First-principles data

| crystal | symmetry | theory | result |
|---|---|---|---|
| zirconium copper phosphide (Zr2CuP) | Amm2 | GAM | average DOS within approximately ±0.2 eV of the Fermi level 0.591 states/eV per atom; Fermi velocity averaged over the Fermi surface 3.774 10⁵ m/s; direction-averaged Drude plasma frequency 3.783 eV; direction-averaged resistivity scaling figure of merit (ρ_0λ) 13.91 10⁻¹⁶ Ω m² |
| Hf2S3Te | P3m1 | r²SCAN+rVV10 | average DOS within approximately ±0.2 eV of the Fermi level 0.200 states/eV per atom |